{"formula": "CSi3O8", "sg": "P3m1", "xc": "BLYP", "calculated direct band gap [eV]": 5.113}
{"formula": "tetragonal TiPbO₃", "sg": "P4mm, #99", "case": "+2.4% biaxial strain in the (001) plane", "xc": "vdW-DF-C09", "remark": "without LO-TO splitting", "highest Γ-point phonon frequency [cm⁻¹]": 556, "expt.": "unstrained TiPbO3 (tetragonal, P4mm): highest zone-centre phonon 794 cm⁻¹ (single crystal, A1(LO3) mode, Raman)"}
{"formula": "tetragonal ordered Hf₀.₂₅Zr₀.₇₅O₂", "sg": "I4̄2m, #121", "case": "-2% uniaxial strain along [110]", "xc": "GGA-PBEsol", "V/N [Å3/atom]": 11.0}
{"formula": "Pt2AgZn", "sg": "P4/mmm", "xc": "PET-OMat-S (machine-learned potential)", "remark": "without LO-TO splitting", "highest Γ-point phonon frequency [cm⁻¹]": 206}